Formula & Symmetry & Theory & Theoretical lowest direct band-gap energy E_dir [eV] \\
\hline
Ga₂AlAs₃ & P3m1 & LDA (VWN) & 0.565 \\